DFT results

r2SCAN+rVV10 gives Ir/Cu(110) (single adatom, 1.5% biaxial tensile strain) a d<sub>TS</sub>(ad–Cu), shortest, lowest-barrier hop of 2.36 Å, a transition-state height above the clean surface's topmost atom, for the lowest-barrier hop of 1.04 Å, a Bader charge in the transition state (TS) of the easiest hop of -0.57 e and a Hirshfeld spin moment (absolute value) of the diffusing adatom at the top of the lowest hopping barrier of 0.00 μB.